Computed values

compound	space group	case	theory	computed band gap [eV]
OsHI₆	C2/m	external pressure of 2 GPa	HSE06+D3(BJ)	0.00
GaInTe₅	I4̄	-	LDA (VWN)	0.94
ReRbCl₆	R3̄	under biaxial strain of +1% in the (101̄0) plane, other dimensions fixed	PBEsol	0.00
MgIr₃	Cmmm	cell parameters taken from Ir₃Zn	HSE06	0.00
In₄Sr₃O₉	R3	-	HSE06	3.22
AlBaSiF	P4/nmm	-	HSE06	0.00
Ca4N2BrI	R-3m	-	r2SCAN	2.75
Li₂KSb	Pmmn	-	PBEsol	0.91